{"formula": "orthorhombic GeS", "xc": "rev-vdW-DF2", "mass density [g cm⁻³]": 4.15, "decomposition energy (negative if stable) [meV per atom]": -81, "expt.": "density 4.2 g/cm³ (orthorhombic, B16 type)"}
{"formula": "rhombohedral La2 P1 Te1", "sg": "R-3m, rhombohedral", "xc": "r²SCAN", "mass density [g cm⁻³]": 5.87, "decomposition energy (negative if stable) [meV per atom]": -18, "cohesive energy [eV/atom]": 5.29, "Fermi-level density of states [per eV per atom]": 0.45}
{"formula": "monoclinic Ag2 Ge1 Hg1 S2 Te2", "sg": "C2, monoclinic", "xc": "r²SCAN", "mass density [g cm⁻³]": 6.10, "decomposition energy (negative if stable) [meV per atom]": 54, "cohesive energy [eV/atom]": 2.75}
{"formula": "monoclinic Cl2 Se6 Te1", "sg": "C2/c, monoclinic", "xc": "r²SCAN+rVV10", "mass density [g cm⁻³]": 3.52, "decomposition energy (negative if stable) [meV per atom]": 63, "cohesive energy [eV/atom]": 2.54}
{"formula": "tetragonal ordered Mg0.5Cd0.5SnP2", "sg": "I-4, tetragonal", "xc": "r²SCAN+rVV10", "mass density [g cm⁻³]": 4.14, "decomposition energy (negative if stable) [meV per atom]": -1, "cohesive energy [eV/atom]": 3.32}
{"formula": "γ-Ni", "case": "non-spin-polarized", "xc": "r²SCAN", "mass density [g cm⁻³]": 9.40, "cohesive energy [eV/atom]": 4.51, "Fermi-level density of states [per eV per atom]": 3.418, "expt.": "Ni (Fm-3m): cohesive energy 430.1 kJ/mol, or 4.458 eV per atom (enthalpy of atomisation); Ni (fcc, Fm-3m): density 8.908 g/cm³"}
{"formula": "triclinic B16 Fe1 Nb16 Ru8", "sg": "P1, triclinic", "case": "non-spin-polarized", "xc": "r²SCAN", "mass density [g cm⁻³]": 8.57, "cohesive energy [eV/atom]": 6.81, "Fermi-level density of states [per eV per atom]": 0.519}
{"formula": "TbPdTl", "sg": "P-62m", "xc": "r²SCAN", "mass density [g cm⁻³]": 11.75, "decomposition energy (negative if stable) [meV per atom]": -24, "Fermi-level density of states [per eV per atom]": 0.77}